Ni3IrZn4 (Pmmm) | r2SCAN meta-GGA | average Bader charge of Ni: -0.17 e | average Bader charge of Ir: -0.85 e | average Bader charge of Zn: 0.34 e
HfTiSi4 (Amm2) | r2SCAN meta-GGA | average interband ε₂ between 800 and 2500 nm: 33
Hf3TiSi4 (Pm) | r2SCAN meta-GGA | average interband ε₂ between 800 and 2500 nm: 41
Sc2ZrNi3Al3 (Amm2) | r2SCAN meta-GGA | elastic constant C44: 63.6 GPa | elastic constant C55: 86.3 GPa | elastic constant C66: 82.8 GPa